First-principles data

Rb3 Sb3 Se8 U1 (space group R3̄m, #166); r²SCAN+rVV10 shifted to the HSE06 gap; RI at 589 nm (polarization ⊥ c) 3.30; n (E ∥ c, λ = 589 nm) 2.74